HISS run on MgHg4Se4Te (I-4m2) finished: m_e* = 0.06 m₀
PBEsol run on Na2ZnO2 (I4/mmm) finished: elastic stiffness coefficient c33 = 171.5 GPa, elastic stiffness coefficient c44 = 11.58 GPa, Voigt-Reuss-Hill Poisson ratio ν_VRH = 0.297, polycrystalline longitudinal sound velocity = 4.879 km/s, shear sound speed (polycrystalline) = 2.620 km/s, elastic Debye temperature θ_D = 358.8 K